DFT results

ωB97M-V/SMD//B3LYP-D4 predicts that the second saddle point on the aqueous HF₂⁻ cleavage path of the Si-Si bond of SiF₃-SiH₂OH (cluster model of silicon) (3 further explicit waters, etchant at 1 mol/L, associative path; at this point: Si-F forms and H transfer) has a Wiberg index of the scissile Si–Si bond to the leaving group of 0.85, a central Si atomic charge (IAO) of 1.66 e, an IAO-derived partial atomic charge on the Si being displaced of 0.71 e and a Wiberg bond index of the forming Si–F bond of 0.15.

ωB97M-V/SMD//B3LYP-D4 gives the first transition state in the aqueous oxidation of the Si-Si bond of SiF3-Si(SiH3)2GeH3 (a cluster model of SiGe) by peracetic acid (3 further explicit waters, etchant at 1 mol/L, multistep oxidation; at this point: Si-O forms and H transfer) a Wiberg index of the scissile Si–Si bond to the leaving group of 0.90, a central Si atomic charge (IAO) of 1.67 e, an IAO-derived partial atomic charge on the Si being displaced of -0.23 e and a Wiberg bond index of the forming Si–O bond of 0.28.

ωB97M-V/SMD//B3LYP-D4 predicts that the second transition state in the aqueous cleavage of the Si-Si bond of SiF3-SiH2CH3 (a cluster model of carbon-doped silicon) by F⁻ (3 further explicit waters, etchant at 1 mol/L, associative path; at this point: Si-O forms) has a Wiberg index of the scissile Si–Si bond to the leaving group of 0.87, a central Si atomic charge (IAO) of 1.66 e, an IAO-derived partial atomic charge on the Si being displaced of 0.50 e and a Wiberg bond index of the forming Si–O bond of 0.15.

ωB97M-V/SMD//B3LYP-D4 predicts that the intermediate in the aqueous cleavage of the Si-Si bond of SiF3-Si(OH)3 (a cluster model of silicon) by water (3 further explicit waters, in pure water, associative path; at this point: adduct) has a Wiberg index of the scissile Si–Si bond to the leaving group of 0.80, a central Si atomic charge (IAO) of 1.55 e, an IAO-derived partial atomic charge on the Si being displaced of 1.44 e and a new-bond Si–O Wiberg index of 0.65.

ωB97M-V/SMD//B3LYP-D4 predicts that the second transition state in the aqueous oxidation of the Si-Si bond of SiH2F-SiH3 (a cluster model of silicon) by peracetic acid with HF (3 further explicit waters, etchant at 1 mol/L, its parts already together, multistep oxidation; at this point: Si-O forms, Si-Si breaks, O-O breaks and 3 H transfers) has a Wiberg index of the scissile Si–Si bond to the leaving group of 0.73, a central Si atomic charge (IAO) of 1.03 e and an IAO-derived partial atomic charge on the Si being displaced of 0.35 e.

ωB97M-V/SMD//B3LYP-D4 gives the intermediate in the aqueous oxidation of the Si-Si bond of SiH(OH)2-SiH3 (a cluster model of silicon) by H2O2 with NH3 (3 further explicit waters, etchant at 1 mol/L, its parts already together, multistep oxidation; at this point: adduct) a Wiberg index of the scissile Si–Si bond to the leaving group of 0.85, a central Si atomic charge (IAO) of 1.25 e and an IAO-derived partial atomic charge on the Si being displaced of 0.24 e.

ωB97M-V/SMD//B3LYP-D4 predicts that the second intermediate (Int2) in aqueous F⁻ cleavage of the Si-Si bond in the SiF₃-SiH(SiH₃)₂ silicon cluster model (3 further explicit waters, etchant at 1 mol/L, associative path; at this point: adduct) has a Wiberg index of the scissile Si–Si bond to the leaving group of 0.78, a central Si atomic charge (IAO) of 1.72 e, an IAO-derived partial atomic charge on the Si being displaced of -0.12 e and a new-bond Si–O Wiberg index of 0.34.